compound & space group & case & theory & remark & result & experiment \\
\hline
Sn2Si3C4Ge & R3m & (11-20) surface, 5.1 Å film & r²SCAN & - & computed electronic band gap 0.00 eV & - \\
Si4 W3 Zr2 & C2/m, #12 & - & MACE-MPA-0 (machine-learned potential) & - & highest phonon frequency at q = 0 for the cell used in the calculation 321.8 1/cm & - \\
wurtzite CdTe & P63mc & (10-10) surface, 8.1 Å film & r²SCAN & - & valence band maximum below the vacuum level 5.56 eV & CdTe (F-43m): ionisation energy 5.8 eV \\
FeRu3 & P63/mmc & (0001) surface, 10.4 Å film & GGA-PBEsol & doubtful & WF 5.14 eV & - \\